Calculated properties

DFT-r2SCAN run on Sr6IrO [P-31m] finished: density of states within about 0.2 eV of the Fermi level = 0.623 states/eV per atom, shear modulus (Hill average) = 7.20 GPa, Young's modulus (Hill average) = 19.06 GPa, elastic constant C11 = 30.06 GPa, elastic constant C12 = 9.40 GPa, elastic constant C13 = 6.77 GPa
SCAN+rVV10 run on MgPo [F-43m] finished: hole mass (harmonic mean over directions) = 0.270 m_e
DFT-HSE06 run on TiCoCl6 [No. 148] finished: energy of formation = -1.49 eV/atom
PBEsol+DMFT run on ZnNi2Sc2 [No. 71] finished: largest lasting moment of a d shell in the paramagnet = 0.015 μB, largest instantaneous moment of a d shell = 0.987 μB, mass enhancement of the quasiparticles = 1.080